Calculated properties

CH2OH adsorbed on the (211) face of rhodium with an existing adlayer of 1.7 acac/nm², 1.78 nm² cell, acac: acetylacetonate by optB88-vdW//rev-vdW-DF2 (remark: the same calculation in rev-vdW-DF2 missed its lab check on clean surfaces; the clean surface's cell may differ in width) → ΔE_ads relative to the clean surface (positive = weaker adsorption) 0.00 eV
In2O3 (Ia-3) with Br on 2.08% of the O sites (9.5×10²⁰ cm⁻³), periodic array of neutral dopants, at the undoped r2SCAN lattice, no spin-orbit coupling by HSE06 on r²SCAN geometries (remark: this method missed its lab check) → ΔE_BM (pristine host, rigid-band model, equal electron density) 1.213 eV, optical effective mass m*_opt from rigidly filling the undoped host's conduction band with as many electrons 0.375 m_0, unscreened free-carrier plasma energy from rigid filling of the undoped host's conduction bands to the same electron concentration 1.87 eV
[V(H2O)6]³⁺(aq) + C3H2O4²⁻(aq) ⇌ [V(C3H2O4)(H2O)4]⁺(aq) + 2 H2O, ligand, in any protonation state: malonate by ωB97M-V/C-PCM//B3LYP-D4 with no outer waters (remark: the same calculation in ωB97M-V/SMD missed its lab check) → log10 of the association constant at 25 °C 39.3
zinc-blende SiC, C-site I, charge +1, no free-carrier scattering, 1e20 defects/cm³ by HSE06 (partly with r²SCAN force constants) + T-matrix and Boltzmann transport (remark: the same calculation in r2SCAN missed its lab check on dopants that give free carriers; the defect's scattering is probably a little low; may not be converged in the phonon mesh; from a small supercell, whose images affect the defect strongly) → κ_ph at T = 200 K 220 W/mK, κ_ph at T = 400 K 151 W/mK, κ_ph at T = 600 K 116 W/mK
rhombohedral ZnInGaO4 (#160), In-site Zr, ordered model, charge +1, no free-carrier scattering, 1e20 defects/cm³ by r²SCAN + T-matrix and Boltzmann transport (remark: this method missed its lab check on dopants that give free carriers; the defect's scattering is probably a little low; the change in the bonds probably reaches beyond the atoms calculated; the real, disordered material conducts heat much less well) → phonon thermal conductivity parallel to the c-axis at T = 300 K 16.6 W/mK
OH-terminated α-cristobalite SiO2(101) with 4.9 OH nm⁻² as single silanols, reaction O-WCl5* + H2O → O-WCl4(OH)* + HCl (co-reactant's ligand exchange; following O-H* + WCl6 → O-WCl5* + HCl; the grafted W is bonded to one O of the surface), 1.63 nm² cell by transition-state theory on HSE06-D3(BJ)//r²SCAN+rVV10 with a ωB97M-V cluster correction (remark: r2SCAN+rVV10 missed its lab check on barriers) → base-10 log of the elementary-step rate constant, in s⁻¹, from the adsorbed initial state at 300 °C 1.2, base-10 log of the elementary-step rate constant, in s⁻¹, from the adsorbed initial state at 400 °C 2.8
monoclinic HfO2, defect pair of O-site N and Hf-site Mg, charge 0, spin 1/2, on the O site with 3 Hf at a mean 2.08 Å, about C1 symmetry, nucleus: Hf with 6 O at 2.04 to 2.27 Å and 1 N at 2.24 Å, 2.24 Å from the atom with the most spin by r²SCAN on HSE06 geometries (remark: the isotropic part lacks core polarization) → ¹⁷⁷Hf isotropic hyperfine parameter a_iso -25.0 MHz, ¹⁷⁷Hf dipolar HFC A_dip (A∥ = A_iso + 2A_dip) -0.89 MHz
m-phase HfO2(001) contacted on both sides by TaC(001), C atom (bonded to 6 Ta at 2.18 to 2.24 Å; 3.1 Å from the defect's centre; 2.2 Å into the electrode from the electrode's outer plane) at a C vacancy (4.4 Å into the electrode from the electrode's outer plane) in a stack by r²SCAN (remark: one small model of the interface; the stack has a lower, rebuilt form) → q_Bader(C) in the ground state -2.09 e
InP, defect pair of the In vacancy and P-site N, charge -2, spin 1/2, about Cs symmetry, nucleus: P with 3 In at 2.52 to 2.53 Å, 3.99 Å from the atom with the most spin, mean of 2 alike by HSE06 (remark: the isotropic part lacks core polarization) → isotropic ³¹P hyperfine coupling constant 62.8 MHz, ³¹P dipolar HFC A_dip (A∥ = A_iso + 2A_dip) 6.28 MHz
the reaction Ru(dmpd)2* → Ru(dmpd)* + dmpd* on Ru(10-15) precovered with 5.9 NH per nm², 1.69 nm² cell, dmpd: 2,4-dimethylpentadienyl by rev-vdW-DF2 (remark: this method missed its lab check on clean surfaces' barriers; the layer rearranges into a higher form than its reference, and a lower one may exist; the search may have missed a lower arrangement of the layer; DFT didn't follow the whole path; the clean surface's value is doubtful) → ΔE_a,app (covered − clean), with gas-phase reference states 2.98 eV
gaseous TaF5(CO), name: carbonylpentafluorotantalum by binary-encounter-Bethe (BEB) theory on G0W0 levels//ωB97X-D3(BJ) (remark: not checked against measurements) → maximum total EI cross section 12.1 Å², peak position of the electron-impact ionization cross section 114 eV
TS for B penetration into the Ni/Si-terminated NiSi(010) surface, axes b < a < c, 1.7 B atoms/nm², between its most stable site on the surface and that up to 2.15 Å deep by rev-vdW-DF2 → height of B relative to the top atomic plane of the clean surface -1.04 angstrom, distance between B and the closest Ni atom 2.01 angstrom, distance between B and the closest Si atom 2.06 angstrom, QTAIM charge of B -0.79 e
Ge(111), with one H on each top Ge atom, etch step (*Ge)GeH2Cl + HF(g) + H2O(g) → *GeH + GeH2ClF(g) + H2O(g) (HF breaking the last Ge-Ge back bond, with H2O as the proton's relay), 1.25 nm² cell by RPBE//r²SCAN+rVV10 (remark: r2SCAN+rVV10 missed its lab check on barriers; a barrierless path may exist) → activation energy E_a with respect to the adsorbed reactant state 1.55 eV, TS energy relative to isolated reactants 1.17 eV, activation energy of the reverse reaction starting from the adsorbed products 1.24 eV
GaP, defect pair of P-site O and P-site O, charge -2, atom: O with 3 Ga at 1.94 to 1.99 Å, part of the defect by HSE06 ΔSCF on r²SCAN geometries (remark: such values missed their lab check; one k-point can split like atoms by about 0.3 eV) → ΔE_B(O 1s) relative to O_P (q = +1) -1.01 eV
reaction Co(tmeda)* → Co(CH3N(CH2)CH2CH2N(CH3)CH3)* + H* on Al/Co-terminated CoAl(110) precovered with 5.5 AlCl per nm², 0.91 nm² cell, tmeda: tetramethylethylenediamine by optB88-vdW//rev-vdW-DF2 (remark: the same calculation in rev-vdW-DF2 missed its lab check on clean surfaces' barriers; an adsorbed state may be short-lived) → intrinsic activation energy of the surface step, from the adsorbed reactant 1.06 eV, reverse activation barrier from the separately adsorbed products 0.84 eV
amorphous In-Zn oxide (In:Zn = 1:2), O atom (bonded to 4 Zn; 3.27 Å from the defect) at interstitial H (charge -1; as a hydroxyl; nearest metals Zn at 2.4 Å, In at 2.5 Å, Zn at 2.6 Å, In at 2.7 Å and Zn at 2.7 Å) by r²SCAN (remark: such values missed their lab check; a learned potential made the glass; it may ionize in a larger cell; metals trap two of the electrons, and in HSE06 such forms are almost never as stable as charge +1; the sign means little, as η is near 1) → ¹⁷O quadrupole coupling constant (C_Q) -2.39 MHz, asymmetry η_Q of the quadrupole coupling tensor 0.91
antipolar orthorhombic (Pbca) Hf0.5Zr0.5O2 with Sr on 3.12% of the cation sites and compensating vacancies on 1.56% of the O sites, clamped to the polar phase's (001) plane at +2% biaxial strain, in its own lowest orientation, one quasi-random Zr16Hf15SrO63 cell by r²SCAN+rVV10 → effective number of nearest neighbors of O 3.3, average first-shell bond length of O 2.148 angstrom
V_N near the Al2SiO5/GaN(0001) interface, 4.1 Å into the GaN from interface 1, the Ga face, (0001), of GaN against Al2SiO5, total charge +1, reaction: the N vacancy + H2 → 2 H on its cations by HISS (remark: one path at one site in one model; the H2 is bound to the site; the climb out of an intermediate well exceeds this barrier; more than one step, with one saddle converged; not checked against measurements) → E_a,fwd 0.04 eV
bare Cu2O(111), etch step F2(g) → F (on 1 Cu) + F (on 3 Cu), with the surface's Cu-Cu and Cu-Cu formed, and Cu-Cu and Cu-Cu parted (F2 breaking its F-F bond), 1.24 nm² cell by r²SCAN+rVV10 (remark: a state is metallic, and so sensitive to the k-mesh; the surface is metastable, as it has a lower form) → zero-point vibrational energy (ZPVE) contribution to the reaction energy from isolated reactants to product 0.05 eV
the gas-phase ion-pair formation e⁻ + IrCp(CO)(thf) → Ir(CO)(thf)⁺ + Cp⁻ + e⁻, thf: tetrahydrofuran by PBE0-D3(BJ)//ωB97X-D3(BJ) (remark: not checked against measurements) → thermochemical onset at 0 K 8.30 eV
pristine Ir(111) slab, band of the bend of CH bonded to two C, Ir and Ru (the 2nd highest in wavenumber of 3 such; one mode per cell) at the reacting site after the step Ru(EtCp)2 → C14H17Ru* + H* (Ru(EtCp)2 dissociates at a C-H bond of an ethyl's CH3), 1.0 nm² cell by PBEsol (remark: not checked against measurements; the product may have lower forms) → absolute IR intensity A per cell (E-field perpendicular to the surface) 0.0 km/mol
gas-phase dissociative electron attachment e⁻ + Si(CH2tBu)F3 → SiF3⁻ + CH2tBu by CCSD(T)//ωB97X-D3(BJ) (remark: not checked against measurements) → thermochemical onset at 0 K 1.87 eV
VN (P-6m2), Ti migration by the vacancy mechanism, on V's site, paired with a vacancy of V by RPBE on r²SCAN geometries (remark: not checked against measurements; activation energies built on it missed their lab check) → in-plane migration barrier, (001) plane 2.45 eV, E_m (3D), upper bound 2.62 eV, maximum saddle-point energy of the dopant-moving jumps, with the lowest dopant–vacancy pair as zero 1.98 eV
mixed adlayer of H2S, SH and H on sphalerite-structure ZnS(110), formed by adsorbing one molecule per top-layer Zn and dissociating a third of the molecules, band of the rock of SH2 bonded to Zn (mixed with the wag of SH2 bonded to Zn; 2 modes per cell) at the reacting site after the step S-H* + SiMe3(NMe2) → S-SiMe3* + HNMe2, 1.2 nm² cell by rev-vdW-DF2 (remark: not checked against measurements; the product may have lower forms) → absolute IR intensity A per cell (E-field perpendicular to the surface) 0.3 km/mol